Simulation summary

r2SCAN predicts that CuSe in Fm$\bar{3}$m has a density of states within about 0.2 eV of the Fermi level of 0.511 states/eV per atom, a mean Fermi velocity of 8.328 10⁵ m/s and an energy relative to the P63/mmc structure of 69.63 meV/atom. PBEsol predicts that Ti$_3$InN$_4$ in Pm$\bar{3}$m has a density of states within about 0.2 eV of the Fermi level of 0.461 states/eV per atom, a shear modulus (Hill average) of 141.7 GPa, a Young's modulus (Hill average) of 359.5 GPa, an elastic constant C11 of 451.7 GPa, an elastic constant C12 of 162.0 GPa and an elastic constant C44 of 139.7 GPa. LDA gives SnSSe in P$\bar{3}$m1 a density of states within about 0.2 eV of the Fermi level of 0.455 states/eV per atom. optB88-vdW predicts that rock salt ZrN in Fm$\bar{3}$m has a density of states within about 0.2 eV of the Fermi level of 0.344 states/eV per atom and a mean Fermi velocity of 9.933 10⁵ m/s. r2SCAN gives ZrVC$_2$ in R$\bar{3}$m (-3.6% uniaxial strain parallel to [11$\bar{2}$0]) a density of states within about 0.2 eV of the Fermi level of 0.424 states/eV per atom and a mean Fermi velocity of 4.226 10⁵ m/s. revPBE gives MnTe in P6$_3$/mmc (at p = 4 GPa) (remark: doubtful) a density of states within about 0.2 eV of the Fermi level of 0.491 states/eV per atom. rev-vdW-DF2 gives V$_2$Se$_2$Te in R3m a density of states within about 0.2 eV of the Fermi level of 1.234 states/eV per atom, a spin polarisation near the Fermi level of 81.93 % and a largest spin moment on one atom of 2.008 μB. PBE+SOC predicts that MoNb$_4$N$_5$ in Immm (cell parameters taken from ZrNb$_4$N$_5$) has a density of states within about 0.2 eV of the Fermi level of 0.493 states/eV per atom. PBE gives TaCd$_3$ in Pm$\bar{3}$m (under biaxial strain of -0.5% in the (001) plane) a density of states within about 0.2 eV of the Fermi level of 0.390 states/eV per atom, a mean Fermi velocity of 5.106 10⁵ m/s, an energy relative to the unstrained cell of 0.585 meV/atom and a mean in-plane stress, positive in tension of -0.710 GPa. vdW-DF-C09 predicts that RhCuAl$_4$ in Cmmm has a density of states within about 0.2 eV of the Fermi level of 0.403 states/eV per atom. PBE predicts that Si$_4$C in C2/m (at p = 9 GPa) has a density of states within about 0.2 eV of the Fermi level of 0.086 states/eV per atom. SCAN predicts that GeSnCSe in R3m (at p = 2 GPa) has a density of states within about 0.2 eV of the Fermi level of 0.361 states/eV per atom and a mean Fermi velocity of 7.899 10⁵ m/s.